{"compound": "W7Ag", "space_group": "Cmmm", "system": "(100) surface, 6.3 Å film", "method": "HSE06 hybrid DFT", "remark": "doubtful: it includes the strain energy of another functional's geometry", "surface energy [J/m²]": 3.59}
{"compound": "monoclinic SrLaAgZn", "space_group": "#6", "method": "vdW-DF2", "remark": "doubtful: it includes the strain energy of another functional's geometry", "energy of mixing from Sr2AgZn and La2AgZn in the Amm2 structure [meV/atom]": 5.494}
{"compound": "monoclinic ordered GeS₀.₂₅Se₀.₇₅", "space_group": "#11", "system": "two-dimensional crystal, 1L", "method": "rVV10", "hole mass (harmonic mean over directions) [m_e]": 0.299}
{"compound": "monoclinic Ga₄Al₃N₅P₂", "space_group": "#8", "system": "neutral Al vacancy (V_Al) (site 1 of 3), 28-site supercell, all Δμ = 0 relative to the elemental phases", "method": "r2SCAN+D4", "remark": "doubtful: it includes the strain energy of another functional's geometry", "formation energy [eV]": 4.10}
{"compound": "Ag₅Al₃", "system": "film with its surfaces parallel to the (100) planes, thickness ≈ 9 Å, indexed as {103} in the underlying tetragonal cell, Cu substituted for the outermost Ag", "method": "HSE06 hybrid DFT", "theoretical band gap [eV]": 0.00}
{"compound": "L12 AuCu3", "space_group": "Pm-3m", "system": "Lu substituting for Au, 1 in 8", "method": "r2SCAN meta-GGA", "remark": "doubtful", "substitution energy [eV]": 0.00}
{"compound": "monoclinic BaTa₂S₆", "space_group": "#12", "method": "DFT (PBEsol)", "remark": "doubtful", "mean electron effective mass [electron masses]": 0.79}
{"compound": "NaSeAsS", "space_group": "Cc", "system": "neutral As vacancy, 32-atom cell", "method": "r2SCAN+D3(BJ)-ATM", "net spin moment of the cell [μB]": 1, "largest spin moment on one atom [μB]": 0.261}